According to rev-vdW-DF2, CH2C(C)O on Mo(110) has a d_min(C–Mo), adsorbate C to surface Mo of 2.02 Å, a d_min(O–Mo), adsorbate O to surface Mo of 2.09 Å, a longest C–C bond in the adsorbed species of 1.43 Å, a d_max(C-H) within the adsorbate of 1.10 Å and a carbon–oxygen bond length in the adsorbate of 1.39 Å.
According to r²SCAN+rVV10, aniline adsorbed on Ru(0001), with a quarter layer of O in hcp hollows (2×2) (coverage 0.99 per nm², intact) (remark: not checked against measurements) has an adsorbate binding energy Eb (more negative = stronger binding) of -1.77 eV.